First-principles data

TiCrLiS4 [#10] by HSE06 => theoretical E_g^dir 1.03 eV
orthorhombic HfCaO3 [#62] by r2SCAN => theoretical E_g^dir 5.04 eV
KSnGeH [P3m1] by HSE06 => theoretical E_g^dir 1.01 eV
Zr2N2Se [#164] by HSE06 => theoretical E_g^dir 2.48 eV
Ga2B3N3Te2 [#143] by HSE06+D3 => theoretical E_g^dir 1.31 eV, crystal density 4.03 g/cc, formation energy ΔE_cp relative to the most competing phases 132 meV atom⁻¹
Ti2O6Te [#4] by HSE06 => theoretical E_g^dir 3.81 eV, theoretical band gap with SOC 3.71 eV
RbICl2 [R-3m] by HSE06 => theoretical E_g^dir 3.49 eV
In2S3 [#164] by HSE06 => theoretical E_g^dir 1.62 eV; vs lab value: In2S3 (β, I41/amd): smallest direct gap 2.03 eV (300 K, optical)